Computed values

Calculations on cyclo[C(CH2CH3)(SiI3)CHCHCHCH]* ⟶ cyclo[C(CH2CH3)(SiI2)CHCHCHCH]* + I* on NiSi2(111) with Si termination with rev-vdW-DF2 (remark: this method missed its lab check; the barrier may be too low, as DFT didn't follow the whole path) yield an intrinsic activation energy of the surface step, from the adsorbed reactant of 0.78 eV and an ETS relative to the gas-phase reactant of -0.31 eV.
Calculations on subsurface interstitial O under the Ta(110) surface (1.6 O atoms/nm², most stable site up to 2.15 Å deep) with rev-vdW-DF2 yield a height of O relative to the top atomic plane of the clean surface of -0.96 Å, a r(O–nearest Ta) of 2.03 Å and a net charge on oxygen (Bader partitioning) of -1.36 e.
With ωB97M-V//r²SCAN+rVV10, we obtain for the reaction O-SiMe2(NMe2)* + H2O + H2O → O-SiMe2(OH)* + HNMe2 + H2O (co-reactant's ligand exchange; following O-H* + SiMe2(NMe2)2 → O-SiMe2(NMe2)* + HNMe2; the grafted Si is bonded to one O of the surface) on hydroxylated α-cristobalite SiO2(101) with 4.9 single silanols per nm² (1.63 nm² slab cell) (remark: r2SCAN+rVV10 missed its lab check on barriers) a forward reaction barrier from the adsorbed state of 0.71 eV, an apparent activation energy (TS relative to the separated reactants) of -0.02 eV, an energy barrier of the reverse surface reaction, from adsorbed products of 1.16 eV and a ΔE‡_overall, largest rise from any state to a subsequent one, desorption step included of 0.91 eV.
Calculations on the reaction chd* → cyclo[CH2CHCHCHCHCH]* + H* on Ir(211) (chd: 1,3-cyclohexadiene) with rev-vdW-DF2 (remark: this method missed its lab check) yield an intrinsic activation energy of the surface step, from the adsorbed reactant of 0.52 eV and an ETS relative to the gas-phase reactant of -2.90 eV.
With LAK on r²SCAN geometries, we obtain for an O atom (neighbours Zn at 1.88 Å (which has 4 O), Zn at 1.90 Å (4 O), Zn at 1.95 Å (4 O); 2.34 Å from the defect) at interstitial H (charge -1; as H on metal; nearest metals Ga at 1.6 Å, Zn at 2.0 Å, In at 2.7 Å, Zn at 3.0 Å and Zn at 3.3 Å) in amorphous multicomponent oxide with In, Ga and Zn cations in a mole ratio of 4:2:3 (remark: such values missed their lab check; a learned potential made the glass; usually not the lowest form at this charge) a ¹⁷O quadrupolar coupling constant C_Q of -3.72 MHz and a quadrupolar asymmetry of 0.70.
Calculations on C_O in ferroelectric orthorhombic hafnium oxide (global-minimum configuration found for each charge state) with hybrid DFT (HSE06) (remark: not checked against measurements) yield a ΔV_rel (q = -2, EF = EV) of 8.3 Å³, a relaxation volume (charge state -2, electron reservoir at the CBM) of 5.5 Å³, a strain derivative of the defect formation energy, dE_f/dε, for biaxial tension in the (001) plane, q = -2, EF at the VBM of -125 meV/% and a strain coefficient of the formation energy for uniaxial stress along [100], tension positive, charge state q = -2, EF = VBM of 7 meV/%.
Calculations on the (In_Ga–V_O) defect complex in beta-gallium oxide in No. 12 (charge 0, on the O site with 3 Ga at 1.84 to 1.94 Å and the Ga site with 4 O at 1.84 to 1.87 Å, atom: In with 3 O at 2.06 to 2.12 Å and 1 Ga at 2.56 Å, part of the defect) with DFT (r2SCAN) yield a net Bader charge on In in the ground state of 1.26 e.
Calculations on an O atom (bonded to 3 In and 1 Zn; 2.47 Å from the defect) at interstitial H (charge -1; as a hydroxyl; nearest metals Zn at 2.4 Å, In at 2.5 Å, Zn at 2.6 Å, In at 2.6 Å and Zn at 2.8 Å) in amorphous In-Zn oxide (In:Zn = 1:3) with DFT (r2SCAN) (remark: not checked against measurements; a learned potential made the glass; metals trap two of the electrons, and in HSE06 such forms are almost never as stable as charge +1; includes a lasting rearrangement of the glass; without the cell's charged background, about 0.2 eV higher per unit of positive charge; with the core hole its sign may differ) yield a ΔEB(O 1s, initial state) with respect to the pristine-film O average of -0.29 eV and an O 1s binding energy shift in the initial-state approximation, relative to the same atom without the defect of -0.04 eV.
With transition-state theory on rev-vdW-DF2//r²SCAN+rVV10, we obtain for MoCl5 adsorbed on a full inhibitor layer of aniline (bound by aniline → C6H6N* + ½ H2; 1.9 per nm²), less one molecule per cell, on clean Ru(0001) (surface cell area 1.57 nm², p = 10 Pa) (remark: not checked against measurements; with estimated vibrations) a lg θeq for molecular adsorption at 400 °C, with no reactions considered of 0.0.
With r²SCAN+rVV10, we obtain for the enol of 2,4-pentanedione on the clean titanium (0001) surface (molecularly adsorbed at 0.84 per nm²) (remark: this method missed its lab check; the slab's magnetism is unchecked; the slab's magnetism is probably much exaggerated; at best metastable, as a reacted form is lower in r2SCAN+rVV10) an adsorption energy (negative if bound) of -4.35 eV.
With TASK, we obtain for an O vacancy with 2 N in place of 2 O beside it near the interface of amorphous HfO2 on amorphous InGaZn4O7 (0.6 Å into the amorphous InGaZn4O7 from interface 1) (remark: one site in one model; the defect moves or rebonds away from this site; includes a wider rearrangement of the stack; the same calculation in HSE06 missed its lab check) an ε(+2/0) − E_VBM, a-InGaZn4O7 of 1.24 eV.
Calculations on Ni_Si in 4H-silicon carbide (4H polytype, charge -1, spin 3/2, on the hexagonal site of Si, about C3v symmetry, nucleus: C with 4 Si at 1.87 to 1.90 Å, 4.76 Å from the atom with the most spin, mean of 6 alike) with hybrid DFT (HSE06) yield a ¹³C hyperfine tensor eigenvalue with the smallest absolute value of 2.09 MHz, an intermediate-magnitude principal value of the ¹³C hyperfine tensor of 2.14 MHz, a largest-magnitude principal value of the ¹³C hyperfine tensor of 4.64 MHz and a core contribution to A_iso(¹³C) of -0.73 MHz.
Calculations on the reaction In* + 3 HCl(g) + PMe3(g) → In vacancy holding 3 H + InCl3(PMe3)(g) at a top In atom (originally bonded to 5 O) on bare bixbyite In2O3(111) (1.78 nm² cell) with r²SCAN+rVV10 (remark: not checked against measurements; the last uptake includes an O atom's return to its site) yield an energy change of the overall reaction per etched atom of -2.90 eV.
Calculations on the elementary step Ta(CH3)2* + * → Ta(CH3)* + CH3* on Al-terminated Al3Ta(110) with harmonic transition-state theory on rev-vdW-DF2 (remark: this method missed its lab check on barriers; the saddle has no imaginary mode on a rigid slab) yield a log₁₀ of the forward rate constant kf (s⁻¹) at 200 °C of 3.7, a log₁₀ of the forward rate constant kf (s⁻¹) at 300 °C of 5.3, a log₁₀ of the forward rate constant kf (s⁻¹) at 400 °C of 6.3 and a log10 of the reverse reaction rate per site in s⁻¹ at unit coverages and 300 °C of 9.3.
With DFT (LDA), we obtain for Nd-doped wurtzite GaN with Nd on 4.17% of cation sites (zero stress, one Ga46Nd2N48 special quasirandom structure (SQS)) (remark: not checked against measurements) a static dielectric constant perpendicular to c at fixed strain of 10.24 and an εzz (static, z ∥ c) at constant strain of 11.34.
Calculations on an interstitial In atom in amorphous hydrogenated silicon nitride, a-SiN:H, containing 20 at.% H (charge: +1, configurational average over supercells) with DFT (r2SCAN) (remark: the glass is a bond-switching model) yield a Bader charge of In at the transition state of migration of 0.79 e, a saddle-point net spin moment for migration of 0 Bohr magnetons, a nearest-neighbour distance of In at the migration saddle point of 2.21 Å and an E_strain(TS) of the amorphous host, migration of 1.64 eV.
With TASK on r²SCAN geometries, we obtain for SnO2:Bi (P42/mnm, 4.17% of the Sn sublattice, [Bi] = 1.1×10²¹ cm⁻³) (periodically repeated neutral dopants, lattice constants fixed at the undoped r2SCAN values, no SOC) (remark: not checked against measurements; its carriers are neither clearly free nor bound) a shift of the valence band maximum on doping, referenced to the host atomic cores of -0.015 eV, an unfolded weight at the valence band edge Ev of 99 %, a fraction of the valence band edge state on bismuth of 0.0 % and a VBM exchange splitting ΔEex (minority − majority) of 0.027 eV.
Calculations on AlN(10-10), with one OH on each top Al and one H on each top N, after replacing 4.3 OH per nm² by F (lateral cell area of 0.93 nm²) with HSE06//r²SCAN+rVV10 (remark: the starting surface has a lower form) yield an E_HOMO of the slab's top half (vs. vacuum level) of -8.55 eV and a conduction band minimum of the slab's upper half relative to vacuum of -2.13 eV.
Calculations on planar-constrained hexagonal h-AlN with 33.3% of the cations replaced by Gd (-2% biaxial strain relative to the wurtzite phase's (0001) plane, one Al32Gd16N48 SQS cell) with r²SCAN+rVV10 (remark: not checked against measurements) yield a lattice parameter a of 3.283 Å and a c lattice parameter of 5.402 Å.
Calculations on an anti-aligned ZrSe2 bilayer in the AbC AcB registry (in-plane lattice strained -4% along both axes, site letters run upward, cations lowercase and anions uppercase) with DFT (LDA) (remark: not checked against measurements; rough, as the gap is nearly or fully closed; a negative gap means that bands overlap) yield a calculated band-gap energy of -0.41 eV.
With B3LYP-D4/C-PCM, we obtain for the first intermediate in the aqueous cleavage of the Si-Sb bond of SiH2(OH)-SbH2 (a cluster model of antimony-doped silicon) by F⁻ (3 further explicit waters, etchant at 1 mol/L, associative path; at this point: adduct) a Si–Sb_LG distance (LG: leaving group) of 3.150 Å, a new Si–F bond length of 1.683 Å and an entering group–reaction centre–leaving group bond angle of 172 degrees.
With transition-state theory on r²SCAN+rVV10, we obtain for the reaction Ru(EtCp)2 → C14H17Ru* + H* (by C-H scission; Ru(EtCp)2 = bis(ethylcyclopentadienyl)ruthenium) at a full inhibitor layer of butylamine (bound by BuNH2 → C4H10N* + ½ H2; 6.1 per nm²), less one molecule per cell, on clean Cu(111) (surface cell area 1.48 nm², p = 10 Pa) (remark: not checked against measurements; an unconfirmed saddle; assumes that the H is carried off; with estimated vibrations) a log10 of the net turnover frequency in s⁻¹ at 150 °C, neglecting competing reactions of -16.6, a log10 of the net turnover frequency in s⁻¹ at 250 °C, neglecting competing reactions of -13.5 and a log10 of the net turnover frequency in s⁻¹ at 350 °C, neglecting competing reactions of -11.4.
With rev-vdW-DF2//r²SCAN+rVV10, we obtain for the reaction Hf(PEt3)* + 4 F* → Hf vacancy + HfF4(PEt3)(g) at a top Hf atom (originally bonded to 6 F) on (100) HfF4 (lateral cell area of 1.52 nm²) (remark: not checked against measurements) an etch product desorption energy of 3.50 eV.
Calculations on B_Si in hexagonal vanadium disilicide in No. 180 with RPBE + defect scattering theory (remark: not checked against measurements; only the initial slope, as a whole at.% may add far less) yield an isotropic average of the dilute-limit defect resistivity per at.% of 7.76 μΩ cm per at.%.
Calculations on the reaction Rh(acac)(CO)2* → Rh(acac)(CO)* + CO* on Rh(111) precovered with 5.1 O per nm² (1.57 nm² cell, acac: acetylacetonate) with optB88-vdW//rev-vdW-DF2 (remark: the same calculation in rev-vdW-DF2 missed its lab check on clean surfaces' barriers) yield an intrinsic activation energy of the surface step, from the adsorbed reactant of 0.48 eV, an ETS relative to the gas-phase reactant of -2.15 eV and a transition-state energy relative to that on the clean surface, both referenced to the gas phase of 0.87 eV.
Calculations on an O atom (neighbours Ga at 1.85 Å (which has 4 O), In at 2.07 Å (4 O), In at 2.16 Å (5 O); 2.84 Å from the defect) at an O vacancy (charge +2; the missing O was bonded to 1 In, 1 Ga and 1 Zn; nearest metals Ga at 1.8 Å, Zn at 1.8 Å, In at 2.2 Å, Zn at 2.8 Å and Zn at 3.3 Å) in low-density amorphous InGaZnO4 (5.53 g/cm³) (1 eV broadening applied, energy calibrant: measured ZnO peak) with r²SCAN with half a core hole (remark: not checked against measurements; a learned potential made the glass) yield a X-ray absorption cross-section σ at O K-edge peak 1 of 4 of 0.86 Mb, an absolute height of the 2nd of 4 peaks in the oxygen K-edge absorption spectrum of 1.06 Mb, a σ_peak (O K-edge XAS, peak 3 of 4) of 0.65 Mb and an O K-edge NEXAFS peak height (absolute cross section, 4th of 4 peaks) of 0.52 Mb.
With hybrid DFT (HSE06), we obtain for the vacancy V_S in free-standing ML 2H-MoS2 (4% tensile biaxial strain) a lowest-energy charge state for a mid-gap Fermi level of 0.00 e, a most positive stable charge state of 0.00 e and a stable charge state, min. of -1 e.
With hybrid DFT (HSE06), we obtain for two H sitting in one O vacancy of amorphous In-Zn oxide having In:Zn = 1:5 (remark: a learned potential made the glass; not checked against measurements) a site-to-site standard deviation of the H incorporation energy into the vacancy from H2 gas, per H, q = 0 (empty) and q = 0 (filled), EF at the CBM of 0.14 eV and a site-to-site standard deviation of the H incorporation energy into the vacancy from H2 gas, per H, q = +2 (empty) and q = 0 (filled), EF at the CBM of 0.20 eV.
Calculations on an O atom (neighbours Ga at 1.89 Å (which has 4 O), Ga at 2.09 Å (5 O), In at 2.16 Å (6 O), In at 2.21 Å (5 O)) in amorphous In-Ga oxide (In:Ga = 1:1) (defect-free, quenched sample 3) with r²SCAN ΔSCF (remark: not checked against measurements; a learned potential made the glass) yield an oxygen 1s core-level binding energy minus its mean value in the film without defects of 0.41 eV.
Calculations on the gas-phase dissociative ionization e⁻ + SnH3(OiPr) → SnH3 + OiPr⁺ (rearranged) + 2 e⁻ with r²SCAN-D4//ωB97X-D3(BJ) (remark: not checked against measurements) yield a thermodynamic threshold (T = 0 K) of 8.79 eV.
Calculations on a Ga atom (bonded to 5 O; 3.69 Å from the defect) at an O vacancy holding one H (charge +1; as H on metal; the missing O was bonded to 1 In and 2 Ga; nearest metals Ga at 1.9 Å, Ga at 2.0 Å, In at 2.3 Å, In at 3.3 Å and Ga at 3.5 Å) in a-InGaO (In:Ga = 1:2) with DFT (r2SCAN) (remark: such values missed their lab check; a learned potential made the glass) yield a quadrupole interaction constant C_Q of the ⁷¹Ga nucleus of 21.1 MHz and a quadrupolar asymmetry of 0.44.
With scalar-relativistic r²SCAN, we obtain for a free pair of neutral yttrium and tantalum atoms (lowest-lying electronic state obtained) a relative energy E_rel of the second-lowest vs. the lowest electronic configuration found at 1.5 Å of 0.54 eV, a relative energy E_rel of the second-lowest vs. the lowest electronic configuration found at 1.6 Å of 0.52 eV, a relative energy E_rel of the second-lowest vs. the lowest electronic configuration found at 1.8 Å of 0.24 eV, a relative energy E_rel of the second-lowest vs. the lowest electronic configuration found at 2 Å of 0.07 eV and a relative energy E_rel of the second-lowest vs. the lowest electronic configuration found at 2.2 Å of 0.40 eV.